Relaxed structures from a DFT study of the As vacancy at the Ga core of the perfect 60° dislocation in GaAs (F-43m)

They can include metastable forms and reference structures, such as a clean host or a free molecule. Learned potentials proposed many of the starting structures, and made any amorphous part.

The defect in the dipole's cell (As287Ga288, charge -3), relaxed in r2SCAN:
575
Lattice="18.9511 -19.7375 -0.8986 22.6495 19.7375 0.508 0 0 16.0337" pbc="T T T"
As 23.06 -3.668 -0.006
Ga 18.347 -2.876 -0.006
Ga 25.377 -2.793 -0.04
Ga 23.203 -6.129 0.127
As 16.108 -3.754 0.088
As 20.632 -16.853 0.22
Ga 23.012 -16.015 0.213
As 23.186 -13.544 0.24
As 25.618 -10.242 0.226
Ga 20.929 -9.434 0.221
As 20.892 -6.973 0.159
As 27.992 -6.854 0.186
Ga 16.269 -6.196 0.227
As 30.448 -3.375 0.169
Ga 16.088 -16.043 0.282
As 16.261 -13.587 0.337
Ga 18.563 -12.738 0.272
Ga 25.552 -12.738 0.25
As 18.623 -10.28 0.27
Ga 27.965 -9.379 0.257
Ga 30.347 -5.914 0.265
Ga 14.058 -9.49 0.396
As 14.014 -7.065 0.396
Ga 11.648 -3.026 0.418
As 11.141 -0.65 0.389
As 11.778 -10.3 0.522
Ga 32.969 -2.737 0.518
Ga 9.475 -6.382 0.627
As 7.164 -7.064 0.732
As 9.475 -3.996 0.749
As 40.416 -0.427 0.672
Ga 36.021 0.402 0.709
As 33.722 -0.382 0.779
Ga 5.173 -2.857 0.885
As 36.443 2.85 0.86
Ga 32.079 3.971 1.035
Ga 34.417 7.027 0.978
As 5.707 -0.437 1.082
Ga 8.133 0.333 1.074
Ga 1.184 0.444 1.056
As 8.814 2.749 1.142
As 32.107 6.361 1.079
Ga 30.475 0.756 1.201
As 29.85 3.119 1.16
As 11.311 6.014 1.247
Ga 27.572 7.036 1.226
Ga 29.813 10.259 1.169
Ga 11.353 3.461 1.264
Ga 13.652 6.934 1.323
As 13.66 9.453 1.272
As 27.525 9.47 1.259
Ga 16.008 10.278 1.35
Ga 25.335 13.59 1.349
Ga 25.433 3.786 1.411
As 18.404 6.152 1.406
As 25.295 6.224 1.365
Ga 20.713 6.982 1.402
As 20.67 9.445 1.38
Ga 22.974 10.286 1.356
As 23.03 12.744 1.388
As 16.072 12.76 1.358
Ga 18.429 13.561 1.404
As 25.506 16.045 1.429
As 14.447 -0.543 1.545
As 16.25 2.836 1.459
As 23.205 2.874 1.502
Ga 18.557 3.685 1.485
As 18.628 16.024 1.467
Ga 20.994 16.871 1.475
As 21.39 -0.423 1.735
As 28.35 -0.318 1.689
Ga 16.679 0.386 1.661
Ga 23.664 0.431 1.691
As 19.54 -3.705 2.018
As 26.641 -3.62 2.026
Ga 21.822 -2.863 1.966
As 24.406 -6.952 2.149
Ga 14.937 -2.931 2.074
Ga 28.993 -2.691 2.058
Ga 19.517 -16.02 2.234
Ga 22.03 -12.721 2.245
As 22.095 -10.255 2.228
Ga 24.427 -9.425 2.22
As 17.429 -7.011 2.23
Ga 19.709 -6.16 2.155
Ga 26.737 -6.088 2.167
As 17.185 -16.88 2.273
As 19.7 -13.559 2.27
As 29.119 -10.293 2.283
Ga 17.478 -9.46 2.281
As 31.494 -6.876 2.302
Ga 15.158 -12.743 2.356
As 15.195 -10.303 2.383
Ga 12.871 -6.272 2.418
As 12.755 -3.857 2.403
Ga 33.873 -6.126 2.472
As 34.054 -3.658 2.537
Ga 10.632 -9.534 2.55
As 10.615 -7.132 2.607
Ga 36.468 -2.867 2.59
As 37.02 -0.443 2.735
Ga 39.369 0.417 2.714
Ga 32.467 0.639 2.66
Ga 6.079 -6.216 2.761
Ga 8.465 -3.1 2.797
As 6.163 -3.78 2.862
Ga 35.401 3.756 2.877
As 33.126 3.02 2.979
As 35.522 6.189 2.955
As 9.047 -0.729 3.101
As 2.265 -0.408 3.057
Ga 4.642 0.44 3.084
As 5.193 2.871 3.114
Ga 7.643 3.631 3.14
Ga 30.976 7.102 3.107
Ga 28.758 3.87 3.175
As 7.754 6.126 3.161
As 28.704 6.29 3.236
Ga 10.135 6.913 3.228
As 30.958 9.508 3.161
As 12.661 2.709 3.307
Ga 12.494 10.34 3.255
Ga 26.4 10.295 3.279
As 26.43 12.736 3.333
Ga 13.144 0.236 3.427
As 26.58 2.919 3.407
Ga 14.986 3.638 3.419
As 14.875 6.125 3.352
As 21.879 6.164 3.413
Ga 17.207 6.966 3.396
Ga 24.156 7.025 3.37
As 17.182 9.442 3.363
As 24.108 9.473 3.358
Ga 19.512 10.266 3.385
As 19.578 12.731 3.405
Ga 21.904 13.573 3.401
As 19.761 2.86 3.516
Ga 22.04 3.703 3.486
As 22.101 16.031 3.469
Ga 24.434 16.893 3.45
Ga 27.143 0.505 3.629
As 17.905 -0.443 3.711
As 24.885 -0.406 3.738
Ga 20.172 0.412 3.695
As 23.04 -3.689 4.005
Ga 18.348 -2.878 4
Ga 25.355 -2.843 3.986
Ga 23.195 -6.151 4.138
As 16.109 -3.754 4.095
As 20.632 -16.853 4.232
Ga 23.01 -16.018 4.224
As 23.181 -13.55 4.249
As 25.608 -10.26 4.235
Ga 20.926 -9.442 4.231
As 20.884 -6.981 4.169
As 27.969 -6.9 4.201
Ga 16.271 -6.196 4.234
As 30.354 -3.424 4.168
Ga 16.09 -16.045 4.29
As 16.261 -13.587 4.347
Ga 25.547 -12.75 4.261
Ga 18.563 -12.741 4.282
As 18.621 -10.283 4.281
Ga 27.957 -9.414 4.272
Ga 30.317 -5.965 4.27
Ga 14.062 -9.49 4.402
As 14.015 -7.065 4.404
Ga 11.649 -3.022 4.429
As 11.14 -0.646 4.397
As 11.78 -10.303 4.531
Ga 32.882 -2.722 4.505
Ga 9.476 -6.378 4.639
As 7.164 -7.056 4.745
As 40.444 -0.436 4.704
As 33.438 -0.29 4.715
Ga 35.86 0.432 4.702
As 9.475 -3.992 4.76
Ga 5.173 -2.86 4.894
As 36.431 2.858 4.861
Ga 32.131 3.933 5.013
Ga 34.428 7.023 4.98
As 5.702 -0.438 5.093
Ga 8.129 0.33 5.084
Ga 1.2 0.444 5.077
As 32.12 6.332 5.081
As 8.812 2.748 5.151
As 29.882 3.122 5.185
Ga 29.813 10.27 5.188
Ga 11.351 3.46 5.273
As 11.309 6.013 5.255
Ga 13.65 6.93 5.332
Ga 27.558 7.068 5.251
As 13.659 9.448 5.28
As 27.519 9.492 5.276
Ga 25.451 3.732 5.41
As 18.402 6.151 5.415
As 25.306 6.187 5.36
Ga 20.71 6.982 5.411
As 20.671 9.446 5.389
Ga 16.009 10.266 5.363
Ga 22.973 10.296 5.367
As 16.08 12.746 5.375
As 23.029 12.751 5.398
Ga 18.435 13.555 5.418
Ga 25.339 13.584 5.358
As 25.508 16.04 5.439
As 16.247 2.833 5.466
As 23.208 2.861 5.502
Ga 18.552 3.684 5.495
As 18.639 16.016 5.485
Ga 21.003 16.864 5.49
As 14.446 -0.545 5.553
As 21.38 -0.435 5.737
As 28.278 -0.361 5.731
Ga 16.679 0.384 5.669
Ga 23.65 0.417 5.698
As 19.532 -3.712 6.028
Ga 21.813 -2.875 5.981
As 26.619 -3.642 6.053
Ga 14.938 -2.932 6.083
Ga 28.974 -2.756 6.102
Ga 30.256 0.907 6.065
Ga 19.509 -16.024 6.244
As 22.09 -10.262 6.24
Ga 24.422 -9.438 6.23
As 17.424 -7.014 6.24
As 24.396 -6.964 6.163
Ga 19.704 -6.167 6.166
Ga 26.728 -6.116 6.183
As 17.173 -16.885 6.285
As 19.695 -13.563 6.281
Ga 22.026 -12.728 6.255
As 29.118 -10.306 6.298
Ga 17.476 -9.463 6.291
As 31.484 -6.882 6.309
Ga 15.16 -12.742 6.367
As 15.193 -10.304 6.393
Ga 12.871 -6.274 6.428
As 12.756 -3.859 6.411
Ga 33.864 -6.118 6.465
As 34.024 -3.639 6.513
Ga 10.634 -9.538 6.559
As 10.615 -7.135 6.616
Ga 36.451 -2.863 6.587
As 36.94 -0.429 6.705
Ga 39.321 0.417 6.698
Ga 6.079 -6.218 6.777
Ga 8.465 -3.101 6.808
Ga 32.546 0.705 6.811
As 6.163 -3.782 6.873
Ga 35.432 3.766 6.892
As 33.144 3.068 7.011
As 35.523 6.195 6.967
As 9.049 -0.73 7.11
As 2.265 -0.41 7.079
Ga 4.642 0.439 7.1
As 5.191 2.869 7.125
Ga 30.989 7.086 7.115
Ga 7.642 3.628 7.151
Ga 28.756 3.902 7.21
As 7.752 6.121 7.172
As 28.701 6.311 7.247
Ga 10.135 6.905 7.24
As 30.962 9.496 7.168
As 12.66 2.707 7.316
Ga 12.492 10.331 7.263
Ga 26.399 10.291 7.303
As 26.431 12.733 7.348
Ga 13.146 0.233 7.436
As 26.586 2.913 7.423
Ga 14.985 3.634 7.428
As 14.875 6.12 7.36
As 21.879 6.157 7.416
Ga 17.207 6.962 7.407
Ga 24.157 7.014 7.362
As 17.184 9.438 7.376
As 24.109 9.464 7.357
Ga 19.513 10.264 7.395
As 19.58 12.729 7.419
Ga 21.905 13.572 7.415
As 19.761 2.856 7.52
Ga 22.04 3.696 7.493
As 22.104 16.03 7.486
Ga 24.436 16.892 7.46
As 17.905 -0.446 7.719
Ga 20.172 0.408 7.706
Ga 27.056 0.486 7.68
As 24.823 -0.425 7.758
As 23.028 -3.698 8.02
Ga 18.346 -2.881 8.013
Ga 25.342 -2.856 8.02
As 16.108 -3.757 8.105
As 20.62 -16.857 8.242
Ga 23.004 -16.021 8.234
As 25.605 -10.263 8.247
Ga 20.921 -9.448 8.243
As 20.878 -6.987 8.18
As 27.964 -6.906 8.217
Ga 16.269 -6.2 8.246
Ga 23.188 -6.159 8.154
As 30.35 -3.433 8.19
Ga 16.082 -16.05 8.306
As 23.178 -13.553 8.259
Ga 25.545 -12.753 8.271
Ga 18.557 -12.746 8.294
As 18.615 -10.288 8.292
Ga 27.955 -9.419 8.284
Ga 30.314 -5.977 8.283
As 16.253 -13.592 8.361
Ga 14.058 -9.495 8.414
As 14.012 -7.069 8.415
Ga 11.648 -3.028 8.438
As 11.142 -0.651 8.406
As 11.777 -10.309 8.542
Ga 32.889 -2.749 8.515
Ga 9.475 -6.385 8.65
As 40.382 -0.425 8.711
Ga 35.876 0.42 8.736
As 7.165 -7.071 8.756
As 9.475 -3.998 8.769
As 33.477 -0.334 8.786
Ga 5.176 -2.858 8.902
As 36.423 2.851 8.885
Ga 34.42 7.016 8.996
As 5.714 -0.438 9.1
Ga 8.137 0.332 9.092
Ga 1.164 0.443 9.084
Ga 32.104 3.93 9.058
As 32.113 6.329 9.104
As 8.815 2.749 9.16
As 29.855 3.135 9.221
Ga 29.815 10.251 9.201
Ga 11.353 3.46 9.283
As 11.31 6.012 9.267
Ga 13.652 6.928 9.34
Ga 27.565 7.037 9.289
As 13.66 9.445 9.288
As 27.523 9.47 9.294
Ga 25.44 3.764 9.418
As 18.404 6.146 9.422
As 25.295 6.204 9.36
Ga 20.713 6.977 9.418
As 20.672 9.44 9.395
Ga 16.006 10.277 9.368
Ga 22.975 10.282 9.372
As 23.034 12.74 9.404
As 16.071 12.763 9.377
Ga 18.429 13.564 9.422
Ga 25.337 13.588 9.365
As 25.511 16.041 9.446
As 16.248 2.831 9.475
As 23.206 2.863 9.507
Ga 18.555 3.679 9.503
As 18.623 16.029 9.489
Ga 20.989 16.871 9.495
As 14.446 -0.549 9.562
As 28.233 -0.354 9.721
Ga 16.679 0.381 9.679
Ga 23.64 0.422 9.74
As 21.371 -0.433 9.751
As 19.532 -3.713 10.04
Ga 21.814 -2.87 10.002
Ga 30.221 0.891 10.042
As 26.616 -3.633 10.076
Ga 14.935 -2.937 10.092
Ga 28.969 -2.737 10.119
As 22.089 -10.261 10.25
Ga 24.422 -9.433 10.241
As 24.396 -6.96 10.176
Ga 19.703 -6.167 10.179
Ga 26.727 -6.104 10.197
As 17.16 -16.888 10.303
Ga 19.501 -16.026 10.256
As 19.692 -13.565 10.292
Ga 22.024 -12.727 10.265
As 29.118 -10.298 10.312
Ga 17.47 -9.468 10.303
As 17.422 -7.019 10.251
As 31.49 -6.886 10.317
Ga 15.146 -12.752 10.382
As 15.185 -10.313 10.404
Ga 12.867 -6.281 10.438
As 12.753 -3.865 10.421
Ga 33.864 -6.108 10.478
As 34.024 -3.628 10.539
Ga 10.627 -9.551 10.573
As 10.612 -7.146 10.627
Ga 36.44 -2.857 10.598
Ga 39.279 0.416 10.734
Ga 6.078 -6.216 10.78
Ga 8.465 -3.1 10.815
As 36.875 -0.419 10.778
Ga 32.485 0.666 10.848
As 6.163 -3.78 10.88
Ga 35.401 3.75 10.918
As 33.117 3.021 11.033
As 35.506 6.177 10.983
As 9.05 -0.729 11.119
As 2.271 -0.412 11.067
Ga 4.646 0.44 11.098
As 5.194 2.871 11.131
Ga 30.976 7.06 11.148
Ga 7.644 3.63 11.159
As 7.754 6.125 11.182
As 30.96 9.474 11.185
As 12.663 2.707 11.325
As 28.706 6.25 11.279
Ga 10.135 6.91 11.251
Ga 12.495 10.332 11.269
Ga 26.394 10.301 11.304
Ga 13.147 0.234 11.445
As 26.556 2.938 11.4
Ga 14.988 3.636 11.438
Ga 28.785 3.817 11.355
As 14.876 6.123 11.369
As 21.877 6.158 11.425
Ga 17.208 6.963 11.412
Ga 24.157 7.01 11.379
As 17.183 9.44 11.378
As 24.109 9.461 11.368
Ga 19.513 10.262 11.398
As 19.58 12.727 11.418
As 26.428 12.74 11.353
Ga 21.906 13.568 11.416
As 19.763 2.855 11.53
Ga 22.044 3.697 11.503
As 22.104 16.025 11.481
Ga 24.436 16.89 11.464
As 17.901 -0.449 11.731
Ga 20.167 0.406 11.72
As 24.865 -0.382 11.764
Ga 27.126 0.546 11.765
As 23.051 -3.675 12.032
Ga 18.34 -2.885 12.022
As 16.102 -3.766 12.114
Ga 25.367 -2.803 12.055
As 20.632 -16.854 12.245
Ga 23.011 -16.016 12.239
As 20.889 -6.978 12.19
As 27.973 -6.876 12.228
Ga 23.199 -6.135 12.169
As 30.375 -3.438 12.191
Ga 16.06 -16.057 12.322
As 23.183 -13.546 12.267
Ga 18.554 -12.746 12.304
Ga 25.548 -12.743 12.28
As 18.619 -10.287 12.301
As 25.611 -10.25 12.256
Ga 20.925 -9.439 12.253
Ga 27.955 -9.395 12.296
Ga 16.257 -6.212 12.254
Ga 30.323 -5.957 12.283
As 16.248 -13.597 12.37
Ga 14.031 -9.526 12.424
As 14 -7.092 12.423
Ga 11.649 -3.026 12.446
As 11.142 -0.649 12.415
Ga 32.852 -2.702 12.52
As 11.748 -10.365 12.55
Ga 9.475 -6.38 12.655
As 40.436 -0.438 12.687
As 7.163 -7.06 12.76
As 9.475 -3.994 12.776
Ga 35.715 0.422 12.807
Ga 5.173 -2.857 12.909
As 36.393 2.837 12.908
As 33.239 -0.274 12.951
Ga 34.357 6.942 13.012
As 5.706 -0.437 13.106
Ga 8.133 0.332 13.099
Ga 1.196 0.444 13.075
Ga 31.961 3.717 13.095
As 32.052 6.174 13.112
As 29.778 2.626 13.243
As 8.815 2.749 13.168
Ga 29.811 10.266 13.201
Ga 11.354 3.46 13.291
As 11.311 6.013 13.275
Ga 13.652 6.933 13.35
Ga 27.557 7.069 13.274
As 13.66 9.451 13.298
As 27.517 9.493 13.292
Ga 25.451 3.745 13.432
As 18.404 6.15 13.43
As 25.3 6.197 13.374
Ga 20.713 6.98 13.427
As 20.67 9.444 13.404
Ga 16.009 10.273 13.372
Ga 22.974 10.286 13.38
As 23.03 12.744 13.412
As 16.077 12.755 13.379
Ga 18.434 13.557 13.424
Ga 25.335 13.588 13.375
As 16.251 2.833 13.484
As 23.206 2.868 13.518
Ga 18.558 3.682 13.511
As 18.634 16.017 13.484
As 25.507 16.042 13.454
Ga 20.999 16.861 13.496
As 14.447 -0.547 13.572
Ga 28.538 0.074 13.713
Ga 16.679 0.383 13.689
Ga 23.653 0.426 13.734
As 21.38 -0.427 13.76
As 19.532 -3.71 14.047
Ga 21.814 -2.866 14.002
As 26.769 -3.446 14.064
Ga 14.936 -2.935 14.1
Ga 29.239 -2.335 14.105
Ga 24.447 -9.388 14.248
As 24.448 -6.899 14.18
Ga 19.701 -6.165 14.183
Ga 26.782 -5.961 14.195
As 17.183 -16.882 14.298
Ga 19.516 -16.017 14.257
As 19.706 -13.554 14.296
Ga 22.037 -12.709 14.271
As 29.123 -10.293 14.314
As 22.111 -10.237 14.256
Ga 17.466 -9.469 14.307
As 17.421 -7.02 14.257
As 31.493 -6.868 14.326
Ga 15.132 -12.762 14.385
As 15.181 -10.319 14.411
Ga 12.867 -6.28 14.443
As 12.754 -3.864 14.428
Ga 33.874 -6.109 14.475
As 34.038 -3.64 14.514
Ga 10.625 -9.549 14.571
As 10.613 -7.144 14.629
Ga 36.458 -2.869 14.595
As 36.996 -0.442 14.69
Ga 39.353 0.417 14.689
Ga 6.077 -6.214 14.788
Ga 8.464 -3.099 14.823
As 6.162 -3.779 14.888
Ga 35.346 3.718 14.931
As 35.493 6.156 14.993
As 9.048 -0.729 15.126
As 2.266 -0.409 15.08
Ga 4.643 0.441 15.109
As 5.195 2.871 15.139
As 33.064 2.956 15.082
Ga 30.965 7.067 15.113
Ga 32.156 0.617 15.211
Ga 7.644 3.631 15.167
Ga 28.773 3.809 15.156
As 7.756 6.127 15.188
As 28.701 6.245 15.23
As 30.957 9.481 15.175
As 12.663 2.708 15.333
Ga 10.137 6.914 15.257
Ga 12.496 10.348 15.28
Ga 26.396 10.3 15.314
Ga 14.988 3.638 15.445
As 14.877 6.124 15.378
As 21.879 6.162 15.436
Ga 17.209 6.966 15.421
Ga 24.16 7.013 15.383
As 17.183 9.443 15.388
As 24.109 9.464 15.377
Ga 19.512 10.266 15.408
As 19.577 12.731 15.43
As 26.428 12.74 15.363
Ga 21.903 13.57 15.427
Ga 13.145 0.235 15.453
As 19.766 2.86 15.54
As 26.547 2.967 15.47
Ga 22.047 3.702 15.51
As 22.101 16.028 15.495
Ga 24.433 16.893 15.474
Ga 27.158 0.554 15.647
As 17.908 -0.442 15.739
Ga 20.176 0.412 15.725
As 24.893 -0.363 15.766
